Calculated properties

polar o-phase (Pca21) Hf0.5Zr0.5O2 (010) film with 6 layers of metal ions and vacuum on both sides, polar axis c, Hf and Zr in alternate planes, with 2 NH3 taken up on each face per 27 Å² cell by HSE06 on r²SCAN+rVV10 geometries (remark: not checked against measurements; the bare film is only metastable) => energy change from the bare film (per NH3 taken up, negative if favorable) -1.026 eV
titanium disilicide (TiSi2) in Fddd, Sb randomly substituted for Si, 2.9 per 100 lattice sites, or 4% of the Si sites by DFT (PBEsol) => density 4.40 g/cm³, volume change from the perfect crystal with as many sites (uncertain by 0.5 points or more) 2.2 %
Si4O5N2 film on the Si(001) substrate, N dangling bond (backed by two Si) with S in place of the N (charge 0; 4.0 Å into the amorphous Si4O5N2 from the interface; nearest its centre are S at 0.0 Å, Si at 2.1 Å and Si at 2.1 Å) in a stack by PBEsol on HSE06 geometries (remark: atoms' shifts narrowly missed their lab check; one small model of the interface) => initial-state Si 2p binding-energy shift caused by the defect (mean over 2 atoms 2.1 Å from the defect's centre) 0.23 eV, initial-state O 1s binding-energy shift caused by the defect (one atom 2.9 Å from the defect's centre) -0.02 eV, initial-state O 1s binding-energy shift caused by the defect (one atom 3.0 Å from the defect's centre) 0.14 eV, initial-state N 1s binding-energy shift caused by the defect (one atom 3.1 Å from the defect's centre) -0.06 eV, initial-state O 1s binding-energy shift caused by the defect (one atom 3.1 Å from the defect's centre, the lower in value of 2 sorts there) -0.15 eV, initial-state O 1s binding-energy shift caused by the defect (one atom 3.1 Å from the defect's centre, the higher in value of 2 sorts there) 0.16 eV
SiH2CH3 on Ni/Si-terminated NiSi(111) at an EtCp precoverage of 1.9 per nm², 1.54 nm² cell by r²SCAN+rVV10//rev-vdW-DF2 (remark: the same calculation in rev-vdW-DF2 missed its lab check on clean surfaces) => formation energy (against CH4(g), SiH4(g) and H2(g)) -0.75 eV
thermal ALD process for Mo5Si3 with MoO2Br2 as the first precursor and SiH3Cl as the second reactant on Si-terminated Mo5Si3(110), doses: 10 Pa for 2 s then 100 Pa for 10 s, with 5 s purges by a mean-field microkinetic model on r²SCAN+rVV10//rev-vdW-DF2 (worse than guessing on published processes) (remark: this model missed its lab check; some by-products' volatility is assumed; saturation is unsure, as dense layers rebuild the surface; no growth of Mo5Si3, with solid SiO2 favoured; that may be false, as this functional puts deposition too far uphill) => net Mo growth per cycle (100 °C) 0.00 atoms/nm², net Si growth per cycle (100 °C) 0.00 atoms/nm², net Mo growth per cycle (200 °C) 0.00 atoms/nm², net Si growth per cycle (200 °C) 0.00 atoms/nm², net Mo growth per cycle (300 °C) 0.00 atoms/nm², net Si growth per cycle (300 °C) 0.027 atoms/nm²
interstitial Cl in amorphous In-Ga-Zn oxide (In:Ga:Zn = 2:1:2), mean over sites, Fermi level at the conduction band minimum, against ½Cl2 by r2SCAN meta-GGA (remark: a learned potential made the glass; not checked against measurements) => formation energy (charge -1) -0.83 eV
theta-aluminum oxide, N on the O site neighboring Mg on the Al site (N_{O}–Mg_{Al}), charge +1, spin 1/2, on the O site with 3 Al at a mean 1.83 Å and the Al site with 6 O at a mean 1.93 Å, about C1 symmetry, nucleus: Al with 5 O at 1.87 to 1.93 Å and 1 N at 2.10 Å, 2.1 Å from the atom with the most spin by HSE06 hybrid DFT (remark: the isotropic part lacks core polarization) => principal ²⁷Al hyperfine value (smallest in size) -10.6 MHz, principal ²⁷Al hyperfine value (middle in size) -14.1 MHz, principal ²⁷Al hyperfine value (largest in size) -14.4 MHz
hydroxylated (001) face of monoclinic-phase HfO2 with bridge-bonded OH at an areal density of 7.6 nm⁻², band of the O-H stretch of weakly hydrogen-bonded OH bonded to two Hf (one mode per cell) at the reacting site before the step O-H* + O-MoO2Cl* → (O)2MoO2* + HCl (earlier: MoO2Cl2 binds at O-H and loses Cl as HCl), 1.1 nm² cell by r²SCAN+rVV10 (remark: such values missed their lab check in r2SCAN+rVV10) => harmonic wavenumber 3733 cm-1, harmonic wavenumber with D in place of H 2718 cm-1
gaseous SbO(OH)2, name: dihydroxooxoantimony by binary-encounter-Bethe (BEB) theory on G0W0 levels//ωB97X-D3(BJ) (remark: not checked against measurements) => total electron-impact ionization cross section at 12 eV 0.116 Å², total electron-impact ionization cross section at 15 eV 1.00 Å², total electron-impact ionization cross section at 20 eV 2.94 Å², total electron-impact ionization cross section at 30 eV 5.85 Å², total electron-impact ionization cross section at 50 eV 8.53 Å², total electron-impact ionization cross section at 70 eV 9.32 Å²
zinc-blende ZnS, interstitial H atom (H_{i}), charge -1, C2v symmetry by PBEsol at r²SCAN's lattice => mean distance from H to 2 Zn neighbours (for the defect's H, 64-site cell, one k-point) 1.799 Å
elementary step Hf(HCl)(NH)Cl2* → Hf(NH)Cl2* + HCl* on HfN(100) with mixed Hf/N termination by optB88-vdW//rev-vdW-DF2 (remark: the same calculation in rev-vdW-DF2 missed its lab check; freeing the products takes more than this barrier; a reactant or product has no intact minimum; further bonds break past the saddle) => activation barrier from the adsorbed reactant 0.12 eV
near-interfacial V_O (H added) in SiO2/Si(001), 1.1 Å into the amorphous SiO2 from interface 1 by HISS (remark: one site in one model; not checked against measurements) => passivation reaction energy (negative if exothermic) exchanging atoms with H2 molecules (Fermi level at mid-gap of Si) 0.51 eV
aqueous cleavage of the Ga-O bond of Ga(OH)2(H2O)-OZn(OH)(H2O)2 (a cluster model of an oxide of In, Ga, Zn or Sn, such as IGZO or ITO) by oxalic acid, 3 further explicit waters, etchant at 1 mol/L, a path on which the metal first binds the new group by r²SCAN-D4/SMD//B3LYP-D4 (remark: this method missed its lab check; the change with temperature is unreliable; the metal has fewer neighbors than in many solids, so may react far more easily than its film; the metal may hold too few waters; ωB97M-V's barriers on metals are below measured ones; forms with a further bridge, which can be much lower, were left out) => log10 of the Eyring rate per bond in s⁻¹ (80 °C, 1 mol/L of etchant) 5.1
Cu(100), with half a layer of Cl in fourfold hollows (c(2×2)), recoil ejection of CuCl from the surface, kick along the outward normal to the group CuCl as a whole with ligands that it shared with its neighbours, which has 8 Cu-Cu, 1 Cu-Cl and 3 Cl-Cu bonds to the surface and whose Cu lies 1.66 Å below the highest atom, 1.01 nm² cell at 0 K, one trajectory after a recoil of 6.222 eV by r²SCAN molecular dynamics => rise of the CuCl (at 15.7 fs) 0.53 Å, rise of the CuCl (at 32.33 fs) 1.05 Å, rise of the CuCl (at 49.31 fs) 1.52 Å, rise of the CuCl (at 70.59 fs) 2.07 Å, rise of the CuCl (at 88.41 fs) 2.51 Å, rise of the CuCl (at 111.53 fs) 3.04 Å
zirconium monocarbide (ZrC) in Fm-3m, Rh in solid solution, rich limits set by the pure elements or spontaneous vacancies, ignoring other compounds by optB86b-vdW on r²SCAN geometries (remark: not checked against measurements) => equilibrium activation energy of diffusion as an interstitial, from its most stable site (Zr-rich) 4.64 eV, equilibrium activation energy of diffusion as an interstitial, from its most stable site (C-rich) 5.32 eV
hmds⁻ formation by dissociative electron attachment to gas-phase GeF(hmds), with neutral GeF as co-fragment, hmds: bis(trimethylsilyl)amido by B2GP-PLYP-D3(BJ)//ωB97X-D3(BJ) (remark: not checked against measurements) => thermochemical threshold energy at 0 K 1.59 eV
isolated N atom on unsupported graphene containing an SW(55-77) defect, where it lands by RPBE-D3(0) on r²SCAN+rVV10 geometries (remark: bonds of the sheet break open) => net spin moment 1 μB
gas-phase reaction Rh(CH3O)2F4 + CH3OH → Rh(CH3O)3F3 + HF by ωB97X-D3(BJ) => activation entropy at 298 K and 1 bar (from separated reactants, quartet path) -134.8 J/(mol K), zero-point contribution to the activation enthalpy (from separated reactants, quartet path) -3.5 kJ/mol
scandium trialuminide (Al3Sc) in Pm-3m, L12 structure, in compression along [111], other stresses relaxed by r2SCAN meta-GGA => distance between the Al-Al neighbours that the load stretches most (at 0% compressive strain) 2.887 Å, distance between the Al-Al neighbours that the load stretches most (at 0.8% compressive strain) 2.890 Å, distance between the Al-Al neighbours that the load stretches most (at 2% compressive strain) 2.896 Å, distance between the Al-Al neighbours that the load stretches most (at 4% compressive strain) 2.908 Å, distance between the Al-Al neighbours that the load stretches most (at 6% compressive strain) 2.924 Å, distance between the Al-Al neighbours that the load stretches most (at 8% compressive strain) 2.941 Å
amorphous In-Ga-Zn oxide (In:Ga:Zn = 3:2:1), O atom (bonded to 2 Ga and 1 Zn; 3.57 Å from the defect) at an O vacancy (charge 0; the missing O was bonded to 1 In, 2 Ga and 1 Zn; nearest metals Ga at 1.8 Å, In at 1.8 Å, Zn at 2.5 Å, Ga at 2.5 Å and Ga at 3.5 Å) by LAK on r²SCAN geometries (remark: such values missed their lab check; a learned potential made the glass) => quadrupole coupling C_Q of ¹⁷O 3.44 MHz
tetragonal STO in I4/mcm, Au on the Ti site (Au_{Ti}), net spin 0 μB at charge +1 and 1 μB at charge 0 by DD-r²SCAN (remark: one charge is never the lowest (negative U); depends on the cell's size; may include a distortion of the host itself; such values missed their lab check) => relaxation energy (charge +1, from the geometry of charge 0) 1.35 eV, Huang Rhys factor (charge +1, from the geometry of charge 0) 34, effective phonon energy (charge +1, along the +1/0 configuration coordinate) 33 meV, relaxation energy (charge 0, from the geometry of charge +1) 1.38 eV, Huang Rhys factor (charge 0, from the geometry of charge +1) 35, effective phonon energy (charge 0, along the +1/0 configuration coordinate) 33 meV
V_Si plus added H close to the interface between Si2N2O and Si(001), 3.5 Å into the Si from interface 1 by r2SCAN meta-GGA (remark: one site in one model; a nearby site is lower; a lower state of another sort isn't counted; a broken-symmetry spin state; not checked against measurements) => binding energy (positive if bound) relative to interstitial H 8.4 Å into the Si (Fermi level at the CBM of Si) 2.36 eV
gas-phase dissociative electron attachment e⁻ + CrO2(OEt)2 → CrO(OEt)2⁻ + O by ωB97M-V//ωB97X-D3(BJ) (remark: not checked against measurements; the double hybrid and the other functionals disagree) => thermochemical threshold energy at 0 K 2.27 eV
C in an interstitial site at the commensurate RuAl(110)/low-quartz SiO2(0001) interface with O termination on the SiO2 side, one solute atom per 1.26 nm², matched at 10:6 surface cells, rotated by 0°, SiO2 strained by 1.1% and -1% by RPBE (remark: not checked against measurements; an idealized interface, with no sites tried inside the SiO2; the partner has distorted; the host has moments that may be an artifact; the interface was relaxed in a higher electronic state) => segregation energy from an interstitial site in bulk RuAl (negative if bound) (most stable site) -0.60 eV